DFT results

low-density amorphous InGaZnO4 (5.24 g/cm³), O atom (bonded to 1 In and 2 Ga; 3.44 Å from the defect) at an O vacancy (charge 0; the missing O was bonded to 2 Ga and 1 Zn; nearest metals Zn at 1.5 Å, Ga at 1.5 Å, Ga at 2.6 Å, In at 3.3 Å and In at 3.8 Å) by HSE06 on r2SCAN geometries (remark: such values missed their lab check; a learned potential made the glass; includes a lasting rearrangement of the glass) -> quadrupole coupling C_Q of ¹⁷O 3.18 MHz